{"compound": "TiTa₄", "space_group": "R3̄m", "method": "HSE06 hybrid DFT", "lowest zone-centre optic mode frequency (negative when imaginary) [1/cm]": 68.51}
{"compound": "CdCo₃O₄", "space_group": "P4̄m2", "method": "PET-OMat-S (machine-learned potential)", "remark": "not the ground state", "elastic stiffness constant C44 [GPa]": 41.30, "Hill-averaged Poisson ratio": 0.396, "speed of sound (longitudinal, polycrystalline) [km/s]": 5.237, "v_t (polycrystal) [km/s]": 2.173, "Θ_D (elastic) [K]": 308.8}
{"compound": "Nb₂Pt", "space_group": "I4/mcm", "system": "under biaxial strain of +1.6% in the (001) plane", "method": "PET-MAD-S 1.6 (machine-learned potential)", "E_strained − E_unstrained [meV per atom]": 11.29, "mean in-plane stress σ_∥ (positive = tensile) [GPa]": 6.463}
{"compound": "PbCdSn2Se4", "space_group": "P2/m", "method": "DFT (PBEsol)", "Voigt–Reuss–Hill shear modulus [GPa]": 24.92, "E_Hill [GPa]": 65.34, "Hill-averaged Poisson ratio": 0.311, "speed of sound (longitudinal, polycrystalline) [km/s]": 3.602, "v_t (polycrystal) [km/s]": 1.887, "Θ_D (elastic) [K]": 212.4}